Calculated properties

In-Ga-Zn oxide (amorphous, 2:1:1 metal atomic ratio), In atom (bonded to 5 O; 2.41 Å from the defect) at interstitial H (charge -1; as a hydroxyl; nearest metals In at 2.4 Å, In at 2.6 Å, Zn at 2.6 Å, In at 2.6 Å and In at 3.3 Å) by LAK on r2SCAN geometries (remark: such values missed their lab check, which had only other elements; a learned potential made the glass; it may ionize in a larger cell; metals trap two of the electrons, and in HSE06 such forms are almost never as stable as charge +1) -> ¹¹⁵In quadrupolar coupling constant C_Q 374 MHz
amorphous InGaZnO$_4$ with a low mass density of 5.24 g cm⁻³, In atom (bonded to 5 O at 2.00 to 2.64 Å), quenched sample no. 3, free of defects by r2SCAN with semicore states (remark: such values missed their lab check, which had only other elements; a learned potential made the glass) -> ¹¹⁵In quadrupolar coupling constant C_Q 398 MHz
In-Ga-Zn oxide (amorphous, 3:1:2 metal atomic ratio), In atom (bonded to 6 O at 2.09 to 2.55 Å), quenched sample no. 4, free of defects by LAK on r2SCAN geometries (remark: such values missed their lab check, which had only other elements; a learned potential made the glass) -> ¹¹⁵In quadrupolar coupling constant C_Q 203 MHz
amorphous In-Ga-Zn oxide (In:Ga:Zn = 1:3:6), In atom (bonded to 5 O; 2.89 Å from the defect) at interstitial H (charge +1; as a hydroxyl; nearest metals Ga at 2.4 Å, Zn at 2.4 Å, Ga at 2.6 Å, In at 2.9 Å and Ga at 3.1 Å) by LAK on r2SCAN geometries (remark: such values missed their lab check, which had only other elements; a learned potential made the glass) -> ¹¹⁵In quadrupolar coupling constant C_Q 170 MHz